formula	space group	system	method	remark	result
Co4Si3B	R3	-	DFT (r2SCAN)	the magnetic order is undecided	magnetic moment 0.0 μB/atom
hafnium bismuth nitride Hf2Bi2N	No. 164	-	DFT (r2SCAN)	-	calculated band gap 0.0 eV
Ti3Ta2Ir3O	P63/mcm	(0001) surface	DFT-PBEsol	-	surface energy 2.4 J/m²
CsLiMg4(BF4)10	No. 2	-	DFT (r2SCAN)	-	atomic volume 16 Å³/atom
(100)-oriented BeGa2GeN4 surface	No. 31	-	DFT (r2SCAN)	-	surface energy 2.0 J/m²
CaAl2GeO6	No. 2	-	DFT (r2SCAN)	-	B_0 142 GPa
Sc2IF5	No. 127	-	DFT (r2SCAN)	-	r2SCAN high-frequency relative permittivity 2.54
CsMo2O4F5	C2/c	-	HSE06+D3	-	magnetic moment 0.0 μB/atom